MgInGaTe4 (I-4), neutral Ga-on-In antisite, 35-atom cell, from the pure elements
functional: r2SCAN meta-GGA
formation energy: 0.18 eV

trigonal Li2TeCl6 (P-31m), two-dimensional structure, layer count 1
functional: HSE06+D3
conduction-band effective mass: 1.01 m_e